Computed values

monoclinic Al2As4In4PSb (Cm, no. 8); DFT (PBEsol); Hill-averaged shear modulus G_H 29.74 GPa; VRH Young's modulus 76.51 GPa; polycrystalline Poisson's ratio ν (Hill average) 0.286; Vickers hardness predicted by an empirical model 4.491 GPa; longitudinal sound velocity v_l (polycrystalline) 4.459 km/s
CdGaAsSe (R3m); vdW-DF2; Hill-averaged shear modulus G_H 20.84 GPa; VRH Young's modulus 53.28 GPa; single-crystal elastic constant C11 68.44 GPa; single-crystal elastic constant C12 23.90 GPa; single-crystal elastic constant C13 22.70 GPa; single-crystal elastic constant C33 86.83 GPa
orthorhombic Ag3AuIn8 (Ibam, no. 72); PET-MAD-S 1.6 (machine-learned potential); Hill-averaged shear modulus G_H 13.35 GPa; VRH Young's modulus 37.07 GPa; highest Γ-point phonon frequency of the simulation cell 163.1 cm^-1; energy relative to the ordered P422 structure -1.488 meV/atom; polycrystalline Poisson's ratio ν (Hill average) 0.389; longitudinal sound velocity v_l (polycrystalline) 2.877 km/s
V3Ir2 (P4/mmm); PET-OMat-S (machine-learned potential); Hill-averaged shear modulus G_H 101.5 GPa; VRH Young's modulus 267.8 GPa; single-crystal elastic constant C11 415.0 GPa; single-crystal elastic constant C12 135.8 GPa; single-crystal elastic constant C13 196.1 GPa; single-crystal elastic constant C33 327.8 GPa